[r2SCAN ΔSCF] amorphous InGaZnO4 (cooled at 270 K/ps), metal atom (of those within 4 Å) whose 1s level changes most at interstitial H (charge +1) (remark: not checked against measurements; a learned potential made the glass; without the cell's charged background, about 0.2 eV higher per unit of positive charge; some sites include a lasting rearrangement of the glass): minimum Zn 2p core-level shift (CLS) across 13 Zn sites, referenced to the mean Zn binding energy in the defect-free film = -0.06 eV, highest zinc 2p binding-energy shift among the 13 sites occupied by zinc, with that element's mean in the defect-free film taken as zero = 1.13 eV, ΔE_B(Zn 2p) relative to the Zn average in the defect-free film (mean of the 8 sites coordinated to 4 O) = 0.29 eV
[r2SCAN ΔSCF] amorphous oxide with a metal composition of In:Ga:Zn = 1:3:6, Zn atom (neighbours O at 1.85, 1.90 and 1.92 Å; nearest metal Zn at 3.07 Å; 2.31 Å from the defect) at an O vacancy (charge +2; the missing O was bonded to 1 Ga and 3 Zn; nearest metals Zn at 2.3 Å, Zn at 2.5 Å, Zn at 2.6 Å, Ga at 2.8 Å and Zn at 3.2 Å) (remark: not checked against measurements; a learned potential made the glass; includes a lasting rearrangement of the glass; without the cell's charged background, about 0.2 eV higher per unit of positive charge): Zn 2p core-level binding energy shift relative to the Zn average in the defect-free film = 0.88 eV
[HSE06 ΔSCF] amorphous In3GaZn2O8 capped with amorphous HfO2, Zn atom (bonded to 3 O at 1.89 to 2.01 Å and 1 N at 1.96 Å; bonded to the added N; 1.4 Å into the amorphous In3GaZn2O8 from the interface) at an O vacancy with added NH (charge 0; 0.1 Å into the amorphous In3GaZn2O8 from the interface) in a stack (remark: atoms' shifts narrowly missed their lab check; one small model of the interface; a lower structure may be missing): ΔBE(Zn 2p) vs. the interior mean of defect-free amorphous In3GaZn2O8 = -0.45 eV
[LAK ΔSCF on r2SCAN geometries] amorphous Ga-Zn-O with Ga:Zn = 1:5, Zn atom (with a share of the trapped electrons; neighbours O at 2.01 and 2.04 Å; H at 1.77 Å; nearest metal Ga at 2.41 Å; 1.25 Å from the defect) at an O vacancy with one H 2.3 Å away (charge -1; as H on metal; the missing O was bonded to 1 Ga and 3 Zn; the metals nearest to the vacant site are Zn at 1.3 Å, Ga at 1.5 Å, Zn at 2.0 Å, Zn at 2.4 Å and Zn at 3.5 Å) (remark: not checked against measurements; a learned potential made the glass; metals trap two of the electrons, and in HSE06 such forms are almost never as stable as charge +1; without the cell's charged background, about 0.2 eV higher per unit of positive charge): Zn 2p core-level binding energy shift relative to the Zn average in the defect-free film = 0.20 eV
[r2SCAN ΔSCF] amorphous In-Zn-O with In:Zn = 1:5, Zn atom (neighbours O at 1.90, 1.92, 1.95 and 2.33 Å; nearest metal Zn at 2.81 Å; 2.64 Å from the defect) at an O vacancy (charge +2; the missing O was bonded to 2 In and 2 Zn; nearest metals In at 2.4 Å, In at 2.5 Å, Zn at 2.6 Å, Zn at 2.6 Å and Zn at 3.4 Å) (remark: not checked against measurements; a learned potential made the glass; without the cell's charged background, about 0.2 eV higher per unit of positive charge): Zn 2p core-level binding energy shift relative to the Zn average in the defect-free film = 0.40 eV
[HSE06 ΔSCF on r2SCAN geometries] amorphous In-Zn-O with In:Zn = 1:2, metal with a share of the trapped electrons at an O vacancy holding one H (charge -1; with two electrons trapped on metals) (remark: not checked against measurements; a learned potential made the glass; without the cell's charged background, about 0.2 eV higher per unit of positive charge; most sites may ionize in a larger cell; some sites include a lasting rearrangement of the glass; most sites are probably less stable than at charge +1): minimum Zn 2p core-level shift (CLS) across 19 Zn sites, referenced to the mean Zn binding energy in the defect-free film = -0.53 eV, highest zinc 2p binding-energy shift among the 19 sites occupied by zinc, with that element's mean in the defect-free film taken as zero = 0.77 eV, ΔE_B(Zn 2p) relative to the Zn average in the defect-free film (mean of the 4 sites coordinated to 2 O) = -0.03 eV, ΔE_B(Zn 2p) relative to the Zn average in the defect-free film (mean of the 15 sites coordinated to 3 O) = -0.08 eV
[LAK ΔSCF on r2SCAN geometries] amorphous oxide with a metal composition of In:Ga:Zn = 2:1:3, Zn atom (with a share of the trapped electrons; neighbours O at 1.95, 2.02 and 2.03 Å; nearest metal Ga at 2.53 Å; 1.72 Å from the defect) at an O vacancy (charge 0; the missing O was bonded to 1 Ga and 3 Zn; nearest metals Ga at 1.6 Å, Zn at 1.7 Å, Zn at 1.9 Å, Zn at 2.4 Å and Zn at 3.4 Å) (remark: not checked against measurements; a learned potential made the glass): Zn 2p core-level binding energy shift relative to the Zn average in the defect-free film = -0.19 eV
[r2SCAN ΔSCF] amorphous oxide with a metal composition of In:Ga:Zn = 5:1:6, Zn atom (with a share of the trapped electrons; neighbours O at 1.93, 1.95 and 2.40 Å; nearest metal Ga at 2.42 Å; 1.56 Å from the defect) at an O vacancy with one H 2.0 Å away (charge -1; as H on metal; the missing O was bonded to 1 In, 1 Ga and 1 Zn; the metals nearest to the vacant site are Zn at 1.6 Å, Ga at 1.7 Å, In at 2.3 Å, Zn at 3.4 Å and In at 3.4 Å) (remark: not checked against measurements; a learned potential made the glass; it may ionize in a larger cell; metals trap two of the electrons, and in HSE06 such forms are almost never as stable as charge +1; without the cell's charged background, about 0.2 eV higher per unit of positive charge): Zn 2p core-level binding energy shift relative to the Zn average in the defect-free film = -0.24 eV
[LAK ΔSCF on r2SCAN geometries] amorphous In-Zn-O with In:Zn = 1:3, Zn atom (with a share of the trapped electrons; neighbours O at 1.98, 2.06 and 2.07 Å; nearest metal Zn at 2.45 Å; 1.9 Å from the defect) at an O vacancy (charge 0; the missing O was bonded to 1 In and 3 Zn; nearest metals Zn at 1.8 Å, Zn at 1.9 Å, In at 2.2 Å, Zn at 2.8 Å and Zn at 3.4 Å) (remark: not checked against measurements; a learned potential made the glass): Zn 2p core-level binding energy shift relative to the Zn average in the defect-free film = 0.23 eV
[HSE06 ΔSCF] amorphous InGaZn4O7 capped with amorphous Al2O3, Zn atom (bonded to 3 O at 2.00 to 2.05 Å and 1 Zn at 2.78 Å; 1.7 Å from the defect's centre; 1.4 Å into the amorphous InGaZn4O7 from the interface) at an O vacancy (charge 0; 2.2 Å into the amorphous InGaZn4O7 from the interface) in a stack (remark: atoms' shifts narrowly missed their lab check; one small model of the interface): Zn 2p core-level shift (CLS) referenced to the same atom in the defect-free cell = 0.17 eV
[r2SCAN ΔSCF] amorphous Ga-Zn-O with Ga:Zn = 1:1, Zn atom (neighbours O at 1.87, 1.93, 1.97 and 2.10 Å; nearest metal Zn at 2.85 Å; 2.47 Å from the defect) at an O vacancy (charge +2; the missing O was bonded to 2 Ga and 2 Zn; nearest metals Ga at 2.2 Å, Zn at 2.4 Å, Zn at 2.5 Å, Ga at 2.6 Å and Ga at 3.2 Å) (remark: not checked against measurements; a learned potential made the glass; without the cell's charged background, about 0.2 eV higher per unit of positive charge): Zn 2p core-level binding energy shift relative to the Zn average in the defect-free film = -0.01 eV
[PBEsol ΔSCF on HSE06 geometries] amorphous Al2O3 on amorphous InGa3Zn2O8, Zn atom (bonded to 4 O at 1.88 to 2.22 Å; 2.3 Å from the defect's centre; 1.5 Å into the amorphous InGa3Zn2O8 from the interface) at interstitial H (charge +1; 0.9 Å into the amorphous InGa3Zn2O8 from the interface) in a stack (remark: atoms' shifts narrowly missed their lab check; one small model of the interface): Zn 2p core-level shift (CLS) referenced to the same atom in the defect-free cell = 0.61 eV, initial-state part of the defect-induced Zn 2p BE shift (same atom, with vs. without the defect) = 0.57 eV, final-state (screening) contribution to the Zn 2p binding energy shift relative to the same atom in the defect-free structure = 0.04 eV